Calculated properties

Formula, Case, Functional, Remark, Reaction barrier with respect to the adsorbed reactant [eV], TS energy relative to separated reactants [eV], "Ea,rev [eV]"
bare amorphous HfO2, "etch step CH3F(g) → CH3 (on 1 O) + F (on 1 Hf) (CH3F breaking its C-F bond), 1.19 nm² cell", ωB97M-V//r2SCAN+rVV10, not checked against measurements; one patch of a glass that a learned potential made, 1.13, 0.05, 2.01